DFT results

r2SCAN meta-GGA predicts that Ta on Cu's site at the extrinsic stacking fault on (111) in Cu (space group Fm-3m) (remark: this method missed its lab check) has a change in the fault energy per 1% of sites (estimated for a dilute random solution) of -0.4 mJ/m². r2SCAN meta-GGA predicts that W substituting for Ir at an intrinsic stacking fault (ISF) on (111) in Ir (space group Fm3̄m) (remark: this method missed its lab check) has a change in the fault energy per 1% of sites (estimated for a dilute random solution) of -22.6 mJ/m². r²SCAN (VASP) gives Pt substituting for Ru at an intrinsic stacking fault (ISF) on (111) in Ru (space group Fm3̄m) (remark: this method missed its lab check) a change in the fault energy per 1% of sites (estimated for a dilute random solution) of 24.7 mJ/m².